{"compound": "Li4NH", "space_group": "I41/a", "system": "(001) surface, 7.4 Å film", "method": "DFT-r2SCAN", "remark": "doubtful", "minimum interatomic distance [Å]": 1.845}